Calculated properties

crystal & space group & functional & result & expt. \\
\hline
CaAl2TiO6 & C2/c & r²SCAN & formation energy from the elements -3.29 eV/atom & - \\
Ni4Pt5 & P1 & r²SCAN & mean Bader atomic volume of nickel 10.5 Å3; mean Bader atomic volume of platinum 16.0 Å3 & - \\
Zr7Ni3 & P63mc & r²SCAN & avg. Im ε_inter for λ from 800 to 2500 nm 55 & - \\
CaO & Cmcm & r²SCAN & band gap Eg neglecting spin-orbit coupling (r2SCAN) 3.96 eV & CaO (rocksalt, Fm-3m): band gap 6.9 eV \\
Ca2MnIr2 & Immm & r²SCAN & magnetic moment 0.08 μB per atom & - \\
RbNaAg2Cl4 & I222 & r2SCAN+rVV10 & average electron effective mass 0.58 m_e & - \\
CeRhSn & P-62m & r²SCAN & nearest-neighbour Rh–Sn distance 2.77 angstrom; nearest-neighbour Ce–Rh distance 3.04 angstrom & - \\
V12Co & R-3m & r²SCAN & EFG Vzz (Co) -2.85 ×10²¹ V/m²; (Vxx − Vyy)/Vzz at the Co site 0.00; absolute value of the nuclear quadrupole coupling constant of cobalt 29.0 MHz; maximum cobalt nuclear quadrupole resonance (NQR) frequency 6.21 MHz & - \\
orthorhombic LiTiO(PO4) & - & r2SCAN shifted to the HSE06 gap & refractive index at 589 nm for light polarized along a 2.00; refractive index at 589 nm for light polarized along b 1.81; refractive index for 589 nm light polarised parallel to the c-axis 1.84 & - \\
Ag2Zn3 & C2/m & r²SCAN & width of the photon-energy range with hyperbolic dispersion 0.00 eV; avg. Im ε_inter for λ from 800 to 2500 nm 26 & - \\
C14H10Br2Cu2N4 & P21/c & r2SCAN+rVV10 & electron effective mass at 14° from c* 0.96 m_e; conduction-band effective mass at 14° from the a axis 3.9 m_e; electron effective mass me* along the b direction 12 m_e & - \\
Cu2Cr3TaS8 & Pmna & r²SCAN & volume 17.5 Å³/atom & - \\